Simulation summary

We ran PBEsol on NaAgF2 [R-3m] and found that its elastic constant C33 is 156.5 GPa, its elastic constant C44 is 1.91 GPa and its Poisson's ratio ν_H in the Hill approximation is 0.401.
We ran PBEsol on Hf3TiCN2 [I4mm] and found that its elastic constant C33 is 437.3 GPa, its elastic constant C44 is 127.4 GPa, its Poisson's ratio ν_H in the Hill approximation is 0.265, its isotropic aggregate V_P is 5.835 km/s, its v_t (polycrystal) is 3.298 km/s and its elastic-constant Debye temperature T_D is 467.6 K.